Computed values

compound  symmetry  method  remark  energy of mixing from MnNi4Ge6 and MnNi4Si6 in the I-42m structure [meV/atom]
MnNi4Si2Ge4  I-42m, #121  HSE06 hybrid DFT  doubtful: it includes the strain energy of another functional's geometry  -8.825